First-principles data

Compound, Space group, Case, Functional, Result
Al1 Cu1 Te2, I4̄2d, -, HSE06, volume 28 Å³ per atom
Al1 Br3 Pt4 Te4, P3̄m1, (0001) slab, r²SCAN+rVV10, work function 5.8 eV